Q: What does r²SCAN+rVV10 give for P42/nmc-phase Hf0.5Zr0.5O2 (tetragonal) (film constrained in plane to the (011) net of the polar phase, biaxially strained by +1%, own lowest-energy orientation, alloy modeled by one Hf16Zr16O64 SQS)?
A: The average Born effective charge of Hf is 5.28 e, the average Born effective charge of Zr is 5.37 e and the average Born effective charge of O is -2.66 e.

Q: What does r²SCAN+rVV10 give for tetragonal (P42/nmc) HfO2 (clamped to the polar phase's (011) plane at +2% biaxial strain, in its own lowest orientation) (remark: the tetragonal cell is distorted, and is tetragonal only on average)?
A: The average Born effective charge of Hf is 5.17 e and the average Born effective charge of O is -2.59 e.